DFT results

[r2SCAN+rVV10] free-standing wurtzite (P6_3mc) ZnO(10-10) slab with 6 cation layers, 2×1 surface unit cell, area 34 Å², HCl adsorbed on both sides, 2 on each (remark: not checked against measurements): avg. bond length of surface Cl (CN = 2) = 2.41 Å, mean QTAIM charge of surface Cl with 2 nearest-neighbour cations = -0.64 e, avg. bond length of surface O (CN = 4) = 2.00 Å, mean QTAIM charge of surface O with 4 nearest-neighbour cations = -1.26 e, ⟨M–OH⟩ bond length for surface OH shared by 3 metal centers = 2.04 Å, average Bader charge per surface OH group with 3 cation neighbors = -0.65 e
[r2SCAN+rVV10] freestanding (001)-oriented tetragonal HfO2 (P42/nmc) thin film with a thickness of 6 cation layers, orientation given for a 3.6 × 3.6 × 5.2 Å bulk cell, each surface carrying 1 adsorbed HCl per 25 Å² (remark: not checked against measurements; the film left that phase as it relaxed, and what it became depends on the search; sensitive to the arrangement of H): mean bond distance from Cl to its 2 nearest-neighbor cations at the surface where the vacuum level is higher = 2.61 Å, mean Bader charge qB of chlorine with 2 cation neighbours at the face where the vacuum level is higher = -0.65 e, mean bond distance from O to its 2 nearest-neighbor cations at the surface where the vacuum level is higher = 1.98 Å, mean Bader charge qB of oxygen with 2 cation neighbours at the face where the vacuum level is higher = -1.23 e, mean bond distance from O to its 3 nearest-neighbor cations at the surface where the vacuum level is higher = 2.07 Å, mean Bader charge qB of oxygen with 3 cation neighbours at the face where the vacuum level is higher = -1.29 e